Simulation summary

Compound & Symmetry & Case & Method & Energy above the competing phase assemblage at the GGA-PBEsol level [meV per atom] \\
\hline
NaLiBe$_2$N$_2$ & Aea2 & compare: mixture & PBEsol against the same mixture & 25 \\